crystal, space group, case, method, result
Ga2 Mg2 S4 Se1, P-3m1, "scheme: MBD-FI, parts: layers", HSE06+TS (on r²SCAN+rVV10's structures), E_exf (HSE06+TS) 22.2 meV/Å^2
Cl4 Co5 O11 Te4, P-1, -, r²SCAN+U+rVV10, bulk modulus B 38 GPa
C1 Ga3 N3 Si1, Pmn2₁, -, r²SCAN+rVV10, density 5.48 g/cm^3; energy above the convex hull of competing phases 67 meV atom⁻¹; cohesion energy 5.11 eV/atom
Ca3Ni4Ge4, Immm, "(105) surface, no spin", DFT (r2SCAN), surface energy per unit area 1.07 J/m2
Ag2 Al1 B1 S4, I-4, -, B3LYP, E_f -0.67 eV/atom
Mn1 Ni7 O48 Ta16, C2/m, -, r²SCAN+U, E_f -2.82 eV/atom
O3 Sn1 Zr1, R-3, -, DFT (r2SCAN), density 4.70 g/cm^3; energy above the convex hull of competing phases 136 meV atom⁻¹; cohesion energy 6.16 eV/atom
Al4 Cu8 La1, I4/mmm, -, DFT (r2SCAN), mean energy for a set of vacant lattice sites 1.31 eV